Crystal, Symmetry, System, Functional, Remark, Result, experiment
NiPt₂Sn₃, P6₃/mmc, -, r2SCAN, -, bulk modulus B_0 138 GPa, -
WOs₂Ir, Cmcm, -, r2SCAN, -, volume 14.4 Å³/atom, -
YSc₄N₅, R3̄m, -, r2SCAN, -, bulk modulus B_0 201 GPa, -
Zn₇Be₂₄GeTe₃₂, R3m, (011̄2) facet, r2SCAN, -, surface energy per unit area 0.32 J m⁻², -
MnNiRh₂Ga₂, Immm, (132) facet, r2SCAN, -, surface energy per unit area 1.64 J m⁻², -
W₃TeSe₅, Cm, -, r2SCAN+rVV10, -, bulk modulus B_0 48 GPa, -
Ni₃Ga₃Al, Ia3̄d, (110) facet, r2SCAN, "on the Ni3Ga2Al2 side of (110), next to Ni", "ΔE‡_diss(H₂*, r²SCAN) 0.10 eV; transition-state (TS) energy for H₂ splitting at the r2SCAN level -0.08 eV", -
V₂Ag₆C, R3̄m, (0001) facet, r2SCAN, -, work function φ 4.30 eV, -
Ti₁₂Tl₅C₈, P6̄m2, -, r2SCAN, -, mass per unit volume 8.01 g/cm3; energy relative to competing phases 38 meV per atom; E_coh 5.84 eV atom⁻¹; D(E_F) 0.32 per eV per atom, -
SnSe, R3m, -, HSE06, -, calculated band gap 0.19 eV, "SnSe (orthorhombic, Pnma): band gap 0.9 eV"
Rb2Cr4O13, P21/c, -, r2SCAN, -, total magnetic moment per atom 0.00 Bohr magnetons per atom, -
hexagonal PtPb, -, (112̄0) facet, the study of adsorption in the RPA (on RPBE's orbitals and structures), -, ΔE_RPA(top − best non-top site) for CO 0.38 eV; RPA site energy difference for adsorbed H (atop minus most favorable other site) 0.59 eV, -
TaNi2Ru, P4/mmm, -, PBEsol, -, shear modulus G 124 GPa; elastic modulus 322 GPa, -
MgBe₂P₂, P3̄m1, -, HSE06, -, calculated band gap 1.29 eV, -
BaAcSiO₃N, Pnma, -, r2SCAN, -, bulk modulus B_0 105 GPa, -
WTeSe, P2₁/m, (001) facet, r2SCAN+rVV10, -, surface energy per unit area 0.17 J m⁻², -